Computed values

* CrB-type AlHf, temperature: 300, mass of: Al, mass: 90.0: Boltzmann equation in r2SCAN, with Al's mass set to 90 (remark: without scattering by electrons; metallic, and in good metals electrons carry most of the heat; the lattice part leaves out scattering by electrons, so may be too high) r2SCAN Boltzmann-transport lattice thermal conductivity κ_lat at 300 K, averaged over x, y and z, with the mass of one element artificially changed 8.84 W/mK, lattice thermal conductivity along the most conductive direction at 300 K (BTE, r2SCAN, atomic mass of one element changed) 12.63 W/mK, lowest directional κL at 300 K (r2SCAN, phonon BTE, mass of one element altered) 5.77 W/mK, ratio of κph along the most conductive direction to that along the least conductive at 300 K with one element assigned a different mass (Boltzmann transport, r²SCAN meta-GGA) 2.19, direction-averaged κL at 300 K without isotope scattering (r2SCAN phonon BTE, modified atomic mass for one element) 8.88 W/mK, lattice thermal conductivity along the a axis at 300 K from the Boltzmann transport equation in r2SCAN with the atomic mass of one element changed 8.12 W/mK